Simulation summary

W2Si2AsP5 (P3m1), temperature: 300 by r2SCAN+rVV10 => r2SCAN BTE lattice thermal conductivity along c at 300 K 2.08 W/(m·K)
LiNbO3-type MnTiO3 by r2SCAN+U => net spin moment 0.00 Bohr magnetons per atom
Ba4Bi3ThO12 (R-3), no spin by r2SCAN+rVV10 => crystal density 7.87 g/cm³, cohesive energy 5.31 eV atom⁻¹, DOS at EF 0.234 per eV per atom
K3BaPr4CuSeS8 (Pmm2) by r2SCAN+rVV10 with independent particles and HSE06's gap, where absorption reaches 1 per μm (remark: 0.92 eV above the gap) => absorption onset (α = 1 μm⁻¹) 1.87 eV
Zr2Se2S (Fddd) by r2SCAN => crystal density 5.56 g/cm³, ΔE vs. competing phases 22 meV per atom, cohesive energy 5.55 eV atom⁻¹, DOS at EF 0.51 per eV per atom
Mg6Ni5O12 (P31) by r2SCAN+U => largest atomic magnetic moment 1.66 μ_B, μ0M 0.00 T, energy of the lowest non-ferromagnetic order relative to the ferromagnetic state -73 meV per magnetic atom
Ti9N8 (P-31m), spin-orbit: if heavy by isotropic Eliashberg theory in r2SCAN => isotropic Eliashberg Tc 3.9 K
MoSe2 (P63/mmc) by HSE06+D3 => high-frequency dielectric constant 13.30, lowest optical phonon frequency ω_opt(Γ) 36 1/cm, max. Gamma-point phonon frequency (incl. LO/TO splitting) 379 1/cm; vs observed: electronic permittivity 17.1 (2H, in the basal plane, infrared reflectivity)
BeWO4 (I-4), gap: G0W0 by the Bethe-Salpeter equation (on r2SCAN's bands) => BSE-calculated electron–hole binding energy of the lowest-lying spin-singlet exciton 2.938 eV, E(first bright exciton) − E(S1) 393 meV, energy spacing from the lowest singlet exciton (S1) to the first nondark one 0.000 meV, total oscillator strength density of the lowest-lying bright exciton 0.38 per nm³, oscillator strength f of the lowest-energy bright exciton, maximized over light polarization 1.1 per nm³, ΔEST 431.2 meV
NaGeTe2 (P2/c) by r2SCAN+rVV10 => net spin moment 0.00 Bohr magnetons per atom
ZrSiO4 (I41/amd), temperature: 300 by Boltzmann equation in r2SCAN => r2SCAN direction-averaged lattice thermal conductivity κL at 300 K 21.0 W/(m·K), smallest principal value of the lattice thermal conductivity tensor at 300 K from the Boltzmann transport equation with r²SCAN 19.65 W/(m·K), κL,max/κL,min at 300 K (r2SCAN, BTE) 1.21, ⟨Γ/ω⟩ (phonon BTE, r2SCAN, 300 K) 0.90 %, off-diagonal fraction κOD/κL at 300 K (BTE, r2SCAN) 2.00 %; vs observed: thermal conductivity 6.1 W/(m K) (zircon, ceramic)
ZnInAl3As4Se (Cm) by HSE06 => calculated direct gap Eg^dir 1.91 eV, calculated band gap in the presence of spin-orbit coupling 1.87 eV, crystal density 4.43 g/cm³, ΔE vs. competing phases 19 meV per atom
SnGe2O6 (P-31m) by HSE06 => calculated VBM–CBM gap 3.54 eV
TlLa2Mo2O8(AsO4) (C2/c), temperature: 300 by Boltzmann equation in r2SCAN => average lattice thermal conductivity at 300 K from the Boltzmann transport equation with r2SCAN 1.09 W/(m·K), smallest principal value of the lattice thermal conductivity tensor at 300 K from the Boltzmann transport equation with r²SCAN 0.92 W/(m·K), κL,max/κL,min at 300 K (r2SCAN, BTE) 1.40, mode-averaged phonon linewidth normalized by frequency at 300 K with the r2SCAN meta-GGA 3.4 %, off-diagonal fraction κOD/κL at 300 K (BTE, r2SCAN) 40.30 %
OsVO4 (Cmmm) by r2SCAN+U => crystal density 8.10 g/cm³, ΔE vs. competing phases 36 meV per atom, DOS at EF 0.29 per eV per atom
K2HoF5 (Pnma) by r2SCAN0 => formation enthalpy -3.87 eV atom⁻¹
zinc-blende GaP (F-43m), temperature: 300, grain: 20 by r2SCAN => maximum directional lattice thermal conductivity at 300 K from the Boltzmann transport equation with r2SCAN 102.25 W/(m·K), isotope-pure κph at T = 300 K, averaged over directions (BTE, r2SCAN) 113.20 W/(m·K), four-phonon contribution to the total scattering rate of heat-carrying phonons at 300 K (BTE, r2SCAN) 14.7 %, thermal-conductivity-weighted median phonon mean free path at 300 K from r2SCAN BTE calculations 733.9 nm, r2SCAN phonon thermal conductivity in the a direction at 300 K from Boltzmann transport theory 102.25 W/(m·K), lattice thermal cond. κ_latt ∥ b (T = 300 K, r2SCAN, Boltzmann eq.) 102.25 W/(m·K); vs observed: thermal conductivity 0.77 W/(cm K) (300 K, n-type)
Rb6PtGe2O2S6 (P21/c) by rev-vdW-DF2 => formation enthalpy -1.20 eV atom⁻¹
Al6(C3H8N6)F20·2H2O (P1) by r2SCAN+rVV10 => net spin moment 0.00 Bohr magnetons per atom
TiWO5 (C2/m) by r2SCAN => crystal density 5.69 g/cm³, ΔE vs. competing phases 64 meV per atom, cohesive energy 6.52 eV atom⁻¹
Zn2ZrMo4N8 (P2/c) by r2SCAN => formation enthalpy -0.75 eV atom⁻¹
RbK2CoV2O8 (P-3m1), no spin by r2SCAN+rVV10 => crystal density 3.86 g/cm³, cohesive energy 5.15 eV atom⁻¹
Ti3NbB3O13(21-31) surface (R3) by r2SCAN => surface energy per unit area 0.90 J m-2
CaDy3Ni6P6O2 (P4mm) by r2SCAN (remark: 4f moments left out) => net spin moment 0.00 Bohr magnetons per atom